HSE06 gives Ni on Mg's site in MgZnSe2 in P-4m2 (an ordered alloy) a minimum Ni–Se interatomic distance in charge state 0 of 2.43 Å, a magnitude of the Ni displacement from its lattice site for defect charge 0 of 0.12 Å, a minimum Ni–Se interatomic distance in charge state -1 of 2.43 Å and a magnitude of the Ni displacement from its lattice site for defect charge -1 of 0.04 Å.